Simulation summary

hexagonal cobalt [P63/mmc, no. 194], (10-10) surface, unreconstructed, terrace ending in a close pair of planes by LDA on rescaled PBEsol geometries (remark: not checked against measurements) -> work function 5.12 eV; vs experiment: Co (phase not stated): work function 5 eV (typical literature value)